DFT results

When TiSi2O6 (space group No. 21) (ordered P2 structure with 67% unlike-atom pairs) is calculated with PBE (remark: doubtful: it includes the strain energy of another functional's geometry), the E_rel (reference: C222 ordering, 67% unlike pairs) is 5.273 meV per atom.